DFT results

When Sc on Si's site next to interstitial C in 4H-SiC (P63mc) (on the quasi-cubic site of Si, net spin 1 μB at charge 0 and 0 μB at charge -1, in a metastable form at charge -1) is calculated with HISS (remark: such values missed their lab check), the ΔE$_{rel}$ at q = 0, initial geometry q = -1 is 0.64 eV, the HR factor, q = 0, starting at the q = -1 geometry is 9.8, the accepting-mode phonon energy ħΩ for charge state 0, along the 0/-1 configuration coordinate is 61 meV, the ΔE$_{rel}$ at q = -1, initial geometry q = 0 is 0.63 eV, the HR factor, q = -1, starting at the q = 0 geometry is 9.3 and the accepting-mode phonon energy ħΩ for charge state -1, along the 0/-1 configuration coordinate is 63 meV.